Simulation summary

transition-state theory on r2SCAN+rVV10 gives the reaction CCTBA → Co2(CO)5(C6H10)* + CO (CCTBA = dicobalt hexacarbonyl tert-butylacetylene) at a full inhibitor layer of (dimethylamino)trimethylsilane (bound by SiMe3(NMe2) + H* → SiC3H9* + C2H7N; 2.8 per nm²), less one molecule per cell, on amorphous SiO2 with 4.1 OH per nm² (1.45 nm² cell, gas at 10 Pa) (remark: not checked against measurements; from a constrained structure, not a true saddle; one patch of a glass that a learned potential made; the slab has a lower form; with estimated vibrations) a log10 of the net rate per site in s⁻¹, ignoring competing reactions (150 °C) of -10.5, a log10 of the net rate per site in s⁻¹, ignoring competing reactions (250 °C) of -8.6 and a log10 of the net rate per site in s⁻¹, ignoring competing reactions (350 °C) of -7.3.
transition-state theory on optB88-vdW//r2SCAN+rVV10 gives the reaction ZnEt2 → ZnEt* + Et* (ZnEt2 = diethylzinc) on amorphous HfO2 with 6.7 OH per nm² (1.19 nm² cell, gas at 10 Pa) (remark: r2SCAN+rVV10 missed its lab check on sticking probabilities; one patch of a glass that a learned potential made; the product can fall back, so it assumes a further step that takes 1 s; with estimated vibrations) a log10 of the net rate per site in s⁻¹, ignoring competing reactions (150 °C) of -7.7, a log10 of the net rate per site in s⁻¹, ignoring competing reactions (250 °C) of -9.0, a log10 of the net rate per site in s⁻¹, ignoring competing reactions (350 °C) of -9.8 and a log10 of the net rate per site in s⁻¹, ignoring competing reactions (450 °C) of -10.5.
transition-state theory on optB88-vdW//r2SCAN+rVV10 predicts that the reaction O-[C4H12NSi]* + MoCl5 → O-MoCl4* + [C4H12NSi]Cl at a full inhibitor layer of bis(dimethylamino)dimethylsilane (bound by SiMe2(NMe2)2 + H* → SiC4H12N* + C2H7N; 2.0 per nm²) on a-MoO3 surface (4.1 OH nm⁻²) representing the native oxide of molybdenum (cell footprint 1.46 nm², gas pressure set to 10 Pa) (remark: not checked against measurements; a structure isn't fully relaxed; one patch of a glass that a learned potential made; with estimated vibrations) has a log10 of the net rate per site in s⁻¹, ignoring competing reactions (250 °C) of -1.1, a log10 of the net rate per site in s⁻¹, ignoring competing reactions (400 °C) of -1.1 and a log10 of the net rate per site in s⁻¹, ignoring competing reactions (550 °C) of -1.1.
transition-state theory on r2SCAN+rVV10 gives the reaction Si-H* + RuCp2 → Si-Ru(C5H5)* + CpH (RuCp2 = bis(cyclopentadienyl)ruthenium) on (0001)-oriented β-Si3N4 surface exposing 6.0 Si-H sites/nm² and 6.0 NH sites/nm² (cell footprint 1.50 nm², gas pressure set to 10 Pa) (remark: this method missed its lab check on sticking probabilities; a lower path may exist) a log10 of the net rate per site in s⁻¹, ignoring competing reactions (150 °C) of -24.1, a log10 of the net rate per site in s⁻¹, ignoring competing reactions (250 °C) of -19.6, a log10 of the net rate per site in s⁻¹, ignoring competing reactions (350 °C) of -16.4 and a log10 of the net rate per site in s⁻¹, ignoring competing reactions (450 °C) of -14.1.
transition-state theory on r2SCAN+rVV10 predicts that the reaction RuO4 → RuO3* + O* at a full inhibitor layer of octylphosphonic acid (bound by OctPO3H2 → PC8H18O3* + ½ H2; 5.7 per nm²) on bare (0001) face of ruthenium (cell footprint 1.57 nm², gas pressure set to 10 Pa) (remark: not checked against measurements; from a constrained structure, not a true saddle; its electronic state is in doubt; the final products' energy is unknown; the top may be a constrained point on the way into the layer; with estimated vibrations) has a log10 of the net rate per site in s⁻¹, ignoring competing reactions (150 °C) of -21.5, a log10 of the net rate per site in s⁻¹, ignoring competing reactions (250 °C) of -17.2 and a log10 of the net rate per site in s⁻¹, ignoring competing reactions (350 °C) of -14.3.
transition-state theory on ωB97M-V//r2SCAN+rVV10 gives the reaction [C5H7O2]* + TiCl4 → Cl* + [C5H7O2]TiCl3* at a full inhibitor layer of acetylacetone (enol) (bound by Hacac + OH* → C5H7O2* + H2O; 2.0 per nm²), less one molecule per cell, on a-TiO2 (4.1 OH/nm²) (cell footprint 1.46 nm², gas pressure set to 10 Pa) (remark: not checked against measurements; from a constrained structure, not a true saddle; one patch of a glass that a learned potential made; the product can fall back, so it assumes a further step that takes 1 s; with estimated vibrations) a log10 of the net rate per site in s⁻¹, ignoring competing reactions (150 °C) of -6.8, a log10 of the net rate per site in s⁻¹, ignoring competing reactions (250 °C) of -8.0 and a log10 of the net rate per site in s⁻¹, ignoring competing reactions (350 °C) of -8.9.
transition-state theory on optB88-vdW//r2SCAN+rVV10 predicts that the reaction Hf(NMe2)4 → Hf(NMe2)3* + NMe2* (Hf(NMe2)4 = tetrakis(dimethylamido)hafnium) at a full inhibitor layer of acetic acid (bound by AcOH → C2H3O2* + H*; 3.2 per nm²), less one molecule per cell, on bare C54 TiSi2(001) surface (cell footprint 1.57 nm², gas pressure set to 10 Pa) (remark: not checked against measurements; a higher saddle may lie on the way; no saddle was found; the product can fall back, so it assumes a further step that takes 1 s; the products lie above the transition state; the slab has a lower form; with estimated vibrations) has a log10 of the net rate per site in s⁻¹, ignoring competing reactions (150 °C) of -24.9 and a log10 of the net rate per site in s⁻¹, ignoring competing reactions (250 °C) of -19.9.
transition-state theory on r2SCAN+rVV10 predicts that the reaction O-H* + SiHCl3 → O-SiCl3* + H2 on a-Al2O3 (7.2 OH/nm²) (cell footprint 1.11 nm², gas pressure set to 10 Pa) (remark: this method missed its lab check on sticking probabilities; a higher saddle may lie on the way; includes a surface proton's move; one patch of a glass that a learned potential made; other bonds change too; the slab has a lower form) has a log10 of the net rate per site in s⁻¹, ignoring competing reactions (150 °C) of 3.0, a log10 of the net rate per site in s⁻¹, ignoring competing reactions (250 °C) of 2.1, a log10 of the net rate per site in s⁻¹, ignoring competing reactions (350 °C) of 1.6 and a log10 of the net rate per site in s⁻¹, ignoring competing reactions (450 °C) of 1.2.
transition-state theory on r2SCAN+rVV10 gives the reaction C6H5S* + H2O → PhSH + OH* at a full inhibitor layer of benzenethiol (bound by PhSH → C6H5S* + ½ H2; 2.0 per nm²) on bare (110) face of tungsten (cell footprint 1.48 nm², gas pressure set to 10 Pa) (remark: this method missed its lab check on layers' densities and losses; the loss may only thin the layer) a log10 of the net rate per site in s⁻¹, ignoring competing reactions (150 °C) of -35.4, a log10 of the net rate per site in s⁻¹, ignoring competing reactions (250 °C) of -27.1, a log10 of the net rate per site in s⁻¹, ignoring competing reactions (350 °C) of -21.5 and a log10 of the net rate per site in s⁻¹, ignoring competing reactions (450 °C) of -17.4.
transition-state theory on rev-vdW-DF2//r2SCAN+rVV10 predicts that the reaction C6H5S* + H2O → PhSH + OH* at a full inhibitor layer of benzenethiol (bound by PhSH → C6H5S* + ½ H2; 5.4 per nm²) on bare (111) face of copper (cell footprint 1.48 nm², gas pressure set to 10 Pa) (remark: r2SCAN+rVV10 missed its lab check on layers' densities and losses; includes a rearrangement of the surface; the loss may only thin the layer) has a log10 of the net rate per site in s⁻¹, ignoring competing reactions (150 °C) of -6.8, a log10 of the net rate per site in s⁻¹, ignoring competing reactions (250 °C) of -5.2, a log10 of the net rate per site in s⁻¹, ignoring competing reactions (350 °C) of -4.1 and a log10 of the net rate per site in s⁻¹, ignoring competing reactions (450 °C) of -3.3.
transition-state theory on r2SCAN+rVV10 predicts that the reaction F* + MoCl5 → Cl* + MoFCl4 on TiN(111), with a full layer of F in the places of the next N (0.93 nm² cell, gas at 10 Pa) (remark: this method missed its lab check on sticking probabilities; an approximate top, which may be no true saddle; with estimated vibrations) has a log10 of the net rate per site in s⁻¹, ignoring competing reactions (150 °C) of -3.1, a log10 of the net rate per site in s⁻¹, ignoring competing reactions (250 °C) of -2.7, a log10 of the net rate per site in s⁻¹, ignoring competing reactions (350 °C) of -2.5 and a log10 of the net rate per site in s⁻¹, ignoring competing reactions (450 °C) of -2.3.
transition-state theory on optB88-vdW//r2SCAN+rVV10 predicts that the reaction Mo(CO)6 → Mo(CO)5* + CO* on Co(0001)-(1×1)-H with H in fcc sites (cell footprint 0.84 nm², gas pressure set to 10 Pa) (remark: r2SCAN+rVV10 missed its lab check on sticking probabilities; another reaction may be faster; the product can fall back, so it assumes a further step that takes 1 s) has a log10 of the net rate per site in s⁻¹, ignoring competing reactions (150 °C) of -14.2, a log10 of the net rate per site in s⁻¹, ignoring competing reactions (250 °C) of -14.1, a log10 of the net rate per site in s⁻¹, ignoring competing reactions (350 °C) of -14.0 and a log10 of the net rate per site in s⁻¹, ignoring competing reactions (450 °C) of -14.0.
transition-state theory on rev-vdW-DF2//r2SCAN+rVV10 gives the reaction MoO2Cl2 → MoO2Cl* + Cl* at a full inhibitor layer of pyridine (bound by pyridine → C5H4N* + ½ H2; 4.6 per nm²) on bare (110) face of molybdenum (cell footprint 1.54 nm², gas pressure set to 10 Pa) (remark: not checked against measurements; the adsorbed precursor is ionized, so this holds only at about one per cell; the product can fall back, so it assumes a further step that takes 1 s; with estimated vibrations) a log10 of the net rate per site in s⁻¹, ignoring competing reactions (250 °C) of -8.3, a log10 of the net rate per site in s⁻¹, ignoring competing reactions (400 °C) of -9.7 and a log10 of the net rate per site in s⁻¹, ignoring competing reactions (550 °C) of -10.5.
transition-state theory on HSE06-D3(BJ)//r2SCAN+rVV10 predicts that the reaction [C6H6N]* + MoO2Cl2 → Cl* + [C6H6N]MoO2Cl at a full inhibitor layer of aniline (bound by aniline + OH* → C6H6N* + H2O; 3.3 per nm²) on hydroxylated (0001) surface of hexagonal La2O3 with 10.0 OH groups per nm² (cell footprint 1.20 nm², gas pressure set to 10 Pa) (remark: not checked against measurements; from a constrained structure, not a true saddle; other bonds change too; the constraint may raise the top; the separated products may be too high; the slab has a lower form; the surface has many forms, and lower ones may exist; with estimated vibrations) has a log10 of the net rate per site in s⁻¹, ignoring competing reactions (250 °C) of 2.7, a log10 of the net rate per site in s⁻¹, ignoring competing reactions (400 °C) of 1.8 and a log10 of the net rate per site in s⁻¹, ignoring competing reactions (550 °C) of 1.3.
transition-state theory on ωB97M-V//r2SCAN+rVV10 predicts that the reaction Si-H* + Ru(tmm)(CO)3 → Si-Ru(CO)3(tmm·H)* (Ru(tmm)(CO)3 = tricarbonyl(trimethylenemethane)ruthenium) on (2×1)-reconstructed Si(100) with each dimer capped by one OH and one H (OH groups all on the same side of the row) (cell footprint 1.18 nm², gas pressure set to 10 Pa) (remark: r2SCAN+rVV10 missed its lab check on sticking probabilities; from a constrained structure, not a true saddle; the product can fall back, so it assumes a further step that takes 1 s; with estimated vibrations) has a log10 of the net rate per site in s⁻¹, ignoring competing reactions (150 °C) of -17.5, a log10 of the net rate per site in s⁻¹, ignoring competing reactions (250 °C) of -14.4, a log10 of the net rate per site in s⁻¹, ignoring competing reactions (350 °C) of -12.2 and a log10 of the net rate per site in s⁻¹, ignoring competing reactions (450 °C) of -10.7.
transition-state theory on rev-vdW-DF2//r2SCAN+rVV10 predicts that the reaction MoO2(acac)* + H2 → MoHO(OH)(acac)* on hydroxylated monoclinic ZrO2(-111), with 4.5 bridging OH per nm², carrying the product of O-H* + MoO2(acac)2 → O-MoO2(acac)* + Hacac (1.33 nm² cell, gas at 10 Pa) (remark: not checked against measurements; the product can fall back, so it assumes a further step that takes 1 s; with estimated vibrations) has a log10 of the net rate per site in s⁻¹, ignoring competing reactions (150 °C) of -18.3, a log10 of the net rate per site in s⁻¹, ignoring competing reactions (250 °C) of -17.0, a log10 of the net rate per site in s⁻¹, ignoring competing reactions (350 °C) of -16.1 and a log10 of the net rate per site in s⁻¹, ignoring competing reactions (450 °C) of -15.4.